Simulation summary

Compound; Symmetry; System; Theory; Result
Cu2ZnSnS4; I-42m; temperature: 600, doping: 20; a constant relaxation time in r2SCAN with spin-orbit coupling; "Seebeck coefficient with 10²⁰ electrons per cm³ at 600 K from the bands alone -92 μV/K; Seebeck coefficient with 10²⁰ holes per cm³ at 600 K from the bands alone 288 μV/K"
H₄Li₃Na; No. 123; temperature: 600, bands: hse06, doping: 20; Boltzmann transport at a constant relaxation time (r2SCAN's bands fitted to HSE06's, with spin-orbit coupling); "Seebeck coefficient with 10²⁰ electrons per cm³ at 600 K from the bands alone -215 μV/K; conductivity mass with 10²⁰ electrons per cm³ at 600 K 0.42 mₑ; complexity factor with 10²⁰ electrons per cm³ at 600 K 4.7; peak power factor with electrons at 600 K for 10 fs 34.3 μW/(cm K²); peak power factor with electrons at 600 K for 10 fs along the best axis 51.2 μW/(cm K²); ratio of the best axis's peak power factor with electrons at 600 K to the worst axis's at that doping 65.2"
CF₂Y₂; No. 166; temperature: 600, doping: 20; a constant relaxation time in r2SCAN with spin-orbit coupling; "Seebeck coefficient with 10²⁰ electrons per cm³ at 600 K from the bands alone -259 μV/K; Seebeck coefficient with 10²⁰ holes per cm³ at 600 K from the bands alone 438 μV/K"
Br₄OU; No. 87; temperature: 600, doping: 20; a constant relaxation time in r2SCAN with spin-orbit coupling; "Seebeck coefficient with 10²⁰ electrons per cm³ at 600 K from the bands alone -394 μV/K; Seebeck coefficient with 10²⁰ holes per cm³ at 600 K from the bands alone 383 μV/K"